Simulation summary

NH₂/NH-terminated β-Si₃N₄(0001) (6.0 and 6.0 nm⁻², respectively), reaction B-N-H* + SiH2Cl2 → B-N-SiH2Cl* + HCl (next cycle's ligand exchange; following N-H* + BCl3 → N-BCl2* + HCl and then N-BCl2* + NH3 → N-BCl(NH2)* + HCl and then N-BCl(NH2)* + NH3 → N-B(NH2)2* + HCl; the grafted B is bonded to one NH of the surface), A_cell = 1.50 nm² by HSE06-D3(BJ)//r2SCAN+rVV10 => calculated gap of the thin slab with its surface states (before the step) 4.17 eV, highest occupied level of the slab (before the step, relative to vacuum) -4.92 eV, lowest unoccupied level of the slab (before the step, relative to vacuum) -0.75 eV, calculated gap of the thin slab with its surface states (after the step, with any gaseous product gone) 4.56 eV, highest occupied level of the slab (after the step, with any gaseous product gone, relative to vacuum) -5.85 eV, lowest unoccupied level of the slab (after the step, with any gaseous product gone, relative to vacuum) -1.30 eV
H/Si₀.₅Ge₀.₅(100)-(2×1) at a coverage of one H on each dimer atom, etch step (*Ge)(*Si)(*SiH)Ge(OH) + H2O(g) + H2O(g) → (*Ge)(*Si)Ge(OH)2 + *SiH2 + H2O(g) (H2O breaking the Ge-Si dimer bond, with a second H2O as the proton's relay), initial Ge coordination: O 1.81, Si 2.40, Si 2.48, Ge 2.45 Å, 2.48 Å bond broken, cell area 1.22 nm² by HSE06-D3(BJ)//r2SCAN+rVV10 (remark: its k-points omit Γ, so the gap may be too wide; one random arrangement of the alloy; the saddle covers only part of the step) => calculated gap of the thin slab with its surface states (at the transition state) 2.08 eV
α-cristobalite SiO₂(101) with a single-silanol surface concentration of 4.9 × 10¹⁴ cm⁻², reaction O-Zr(NEtMe)2(OH)* + H2O → O-Zr(NEtMe)(OH)2* + HNEtMe (co-reactant's ligand exchange; following O-H* + Zr(NEtMe)4 → O-Zr(NEtMe)3* + HNEtMe and then O-Zr(NEtMe)3* + H2O → O-Zr(NEtMe)2(OH)* + HNEtMe; the grafted Zr is bonded to one O and one OH of the surface), A_cell = 1.63 nm² by HSE06-D3(BJ)//r2SCAN+rVV10 => calculated gap of the thin slab with its surface states (before the step) 4.51 eV, highest occupied level of the slab (before the step, relative to vacuum) -5.69 eV, lowest unoccupied level of the slab (before the step, relative to vacuum) -1.18 eV, calculated gap of the thin slab with its surface states (at the transition state) 4.82 eV, calculated gap of the thin slab with its surface states (after the step, with any gaseous product gone) 4.98 eV, highest occupied level of the slab (after the step, with any gaseous product gone, relative to vacuum) -6.07 eV
H-terminated Si(110) (one H per surface Si atom), etch step Br2(g) → Br (held as an anion, near the surface but with no covalent bond to it) + Br (on the site's own Si and its neighbour Si), with the surface's Si-Si (the named bond) parted (the first reaction of Br2 near the Si-Si chain bond of (*Si)(*SiH)SiBr2; once the site has reacted with 1 HBr), A_cell = 1.25 nm² by HSE06-D3(BJ)//r2SCAN+rVV10 (remark: its k-points omit Γ, so the gap may be too wide) => calculated gap of the thin slab with its surface states (before the step) 2.43 eV, highest occupied level of the slab (before the step, relative to vacuum) -5.82 eV, lowest unoccupied level of the slab (before the step, relative to vacuum) -3.39 eV, calculated gap of the thin slab with its surface states (at the transition state) 1.59 eV, calculated gap of the thin slab with its surface states (with the products adsorbed) 1.97 eV
monoclinic ZrO₂(1̄11), bare, reaction SiH2Cl2 → SiH2Cl* + Cl* (dissociative adsorption), A_cell = 1.33 nm² by r2SCAN+rVV10 => calculated gap of the thin slab with its surface states (before the step) 4.16 eV, calculated gap of the thin slab with its surface states (with the products adsorbed) 3.81 eV